Calculated properties

Crystal & Space group & Case & Functional & Remark & Substitutional energy [eV] \\
\hline
Sr2ZrTiO6 & I4/m & La-on-Sr substitution (LaSr), 1 in 6 & TPSS & doubtful: it includes the strain energy of another functional's geometry & -0.40 \\
TaNbO5 & Pm & Cl-on-O substitution (ClO) (next to 2 Ta), 1 in 20 & DFT-LDA & doubtful: it includes the strain energy of another functional's geometry & 3.10 \\